Computed values

formula & space group & functional & calculated minimum direct band gap [eV] \\
\hline
K2CuNbS4 & Fddd & HSE06 hybrid DFT & 3.21 \\